DFT results

Task: estimate the DFT (r2SCAN) result for Sc in solid solution in RhSi in No. 62 (chemical potentials bounded by the elemental phases or spontaneous vacancy formation, competing compounds not considered) (remark: this method missed its lab check; this route is in doubt).
Answer: activation energy for Rh-vacancy-mediated diffusion at equilibrium under Rh-rich conditions, referenced to the most stable site 7.72 eV and activation energy for Rh-vacancy-mediated diffusion at equilibrium under Si-rich conditions, referenced to the most stable site 3.91 eV